We ran ωB97M-V/SMD//B3LYP-D4 on the oxidation of the Si-H bond in the SiGe cluster model Si(GeH3)(SiH3)(OH)-H by aqueous peracetic acid (3 additional explicit water molecules, 1 M etchant, stepwise oxidation) (remark: this method missed its lab check) and found that its Eel(product complex) − Eel(separated reactants) is -490.5 kJ mol⁻¹.